The V_O–Hᵢ complex in rutile TiO₂ (space group P4₂/mnm, #136) (charge +1, atom: O with 3 Ti at 1.84 to 2.01 Å, 3.9 Å from the defect) was studied in HSE06 ΔSCF on r²SCAN geometries (remark: such values missed their lab check; the H fills the vacancy), where its O 1s core-level shift relative to the perfect crystal equals 0.24 eV.